First-principles data

Calculations on a (101̄0)-oriented surface of MgGdAg intermetallic (#189) (6.6 Å thick film) with r2SCAN (remark: not the ground state; doubtful: the cell's symmetry or starting geometry may have kept it from a lower structure) yield a DOS near EF (about ±0.2 eV) of 0.726 states/eV per atom and a DOS spin polarization near EF of 15.29 %.
With r2SCAN, we obtain for a (110)-oriented surface of CoPtNi₂Al₂ intermetallic (#99) (8.0 Å thick film) a DOS near EF (about ±0.2 eV) of 0.567 states/eV per atom, a DOS spin polarization near EF of -20.71 % and a max. atomic spin moment ms of 1.969 μB.
With r2SCAN, we obtain for a (100)-oriented surface of LaSeCl (#62) (11.3 Å thick film) a γ_surf of 0.7 J m-2.
Calculations on KRhTe₂ (potassium rhodium telluride) (#160) with SevenNet-l3i5 (machine-learned potential) yield a Hill shear modulus of 15.72 GPa, a modulus of elasticity (Hill average) of 41.72 GPa, an elastic tensor component C11 of 67.53 GPa, an elastic tensor component C12 of 33.93 GPa, an elastic tensor component C13 of 26.76 GPa and an elastic tensor component C33 of 55.00 GPa.